Calculated properties

compound & case & theory & remark & result \\
\hline
Ta(NtBu)(NEt2)3 adsorbed on a free sheet of graphene & non-dissociative adsorption, θ = 0.68 nm⁻² & r2SCAN+rVV10 & not checked against measurements & E$_{ad}$ (negative values indicate attraction to the surface) -0.97 eV \\
decomposition of chemisorbed or physisorbed CH$_3$C to surface-bound CH$_2$C and H on Al/Co-terminated CoAl(110) & - & rev-vdW-DF2 & this method missed its lab check & activation energy (E$_a$) relative to the adsorbed reactant state 0.66 eV \\
isolated Zr atom on a suspended pristine 1H-MoS$_2$ monolayer & - & r2SCAN+rVV10 & this method missed its lab check & penetration transition-state energy vs. free atom -0.33 eV; energy relative to bulk Zr at the transition state for passing through 5.63 eV \\
interstitial N at the coincidence interface of RhAl(110) with O-terminated α-quartz SiO2(0001) & one solute atom per 1.25 nm², matched at 10:6 surface cells, rotated by 0°, SiO2 strained by 0.9% and -1.1% & RPBE & not checked against measurements; an idealized interface, with no sites tried inside the SiO2; the partner has distorted & segregation energy at the most stable site, relative to an interstitial site in bulk RhAl (negative = favourable) -2.93 eV \\
reaction Ir(acac)(CO)2(g) + 19/2 O3(g) → Ir(s) + 3 CO2(g) + 4 CO(g) + 19/2 O2(g) + 7/2 H2O(g) & acac: acetylacetonate & CCSD(T) with measured sublimation enthalpies & - & 298 K reaction enthalpy -32.88 eV \\
clean (111) surface of copper & surface Cu atom (bonded to 9 Cu, and to Sb of the adsorbate; level with the adsorbate-free surface's top heavy atom; one of 3 alike) beside intact adsorbed SbMe3, surface coverage 1.14 nm⁻² & r2SCAN ΔSCF on r2SCAN+rVV10 geometries & its lab check passed, but had no case like this & Cu 2p3/2 binding energy (referenced to the Fermi level, calibrated to one measured line) 932.85 eV; Cu 2p3/2 relative binding energy (substrate line set to zero) 0.05 eV; initial-state component of the Cu 2p3/2 binding energy shift with respect to the substrate line 0.00 eV; Cu 2p3/2 XPS shift due to final-state effects, measured from the substrate's own peak 0.05 eV \\
a-Ga-Zn-O (Ga:Zn = 1:1) containing an H_i defect & H attached to Ga (1.57 Å) and a second Ga (2.18 Å), 2.40 Å from the closest O, charge state q = -1 & r2SCAN & a learned potential made the glass; this method's wavenumbers just missed their lab check & wavenumber of the stiffest harmonic H mode 1892 cm⁻¹; net Bader charge of H -0.45 e \\
AlN & O on the N site, charge 0, spin 1/2, about Cs symmetry, nucleus: Al with 1 O at 1.85 Å and 3 N at 1.86 to 1.89 Å, 3.21 Å from the atom with the most spin & PBEsol on HSE06 geometries & this charge is never the stable one; the isotropic part lacks core polarization & isotropic ²⁷Al HFCC 33.0 MHz; axial hyperfine coupling constant b of ²⁷Al with A∥ = a + 2b 1.59 MHz \\